Computed values

LiCuO2 in P21/m; HSE06 hybrid DFT; HSE06 Raman shift of the most intense line above 50 cm⁻¹ 655 cm⁻¹; Raman scattering efficiency of the strongest peak above 50 cm⁻¹ (HSE06) 1439.8 10⁻⁹ per cm and steradian; total Raman scattering efficiency above 50 cm⁻¹ (HSE06, LO modes excluded) 2388.4 10⁻⁹ per cm and steradian; area of the dominant Raman line normalised to that of the whole spectrum, from the HSE06 hybrid functional 60 %; maximum phonon frequency ω$_{max}$ at Γ (HSE06, no NAC) 716 cm⁻¹
CdN$_2$H$_6$F$_2$ in #12; HSE06+D3; HSE06 Raman shift of the most intense line above 50 cm⁻¹ 3399 cm⁻¹; Raman scattering efficiency of the strongest peak above 50 cm⁻¹ (HSE06) 96.3 10⁻⁹ per cm and steradian; total Raman scattering efficiency above 50 cm⁻¹ (HSE06, LO modes excluded) 297.3 10⁻⁹ per cm and steradian; area of the dominant Raman line normalised to that of the whole spectrum, from the HSE06 hybrid functional 32 %; maximum phonon frequency ω$_{max}$ at Γ (HSE06, no NAC) 3531 cm⁻¹
Zn3Ge7P6 in I-43m; HSE06 hybrid DFT; HSE06 Raman shift of the most intense line above 50 cm⁻¹ 392 cm⁻¹; Raman scattering efficiency of the strongest peak above 50 cm⁻¹ (HSE06) 2719.2 10⁻⁹ per cm and steradian; total Raman scattering efficiency above 50 cm⁻¹ (HSE06, LO modes excluded) 10701.5 10⁻⁹ per cm and steradian; area of the dominant Raman line normalised to that of the whole spectrum, from the HSE06 hybrid functional 25 %; maximum phonon frequency ω$_{max}$ at Γ (HSE06, no NAC) 392 cm⁻¹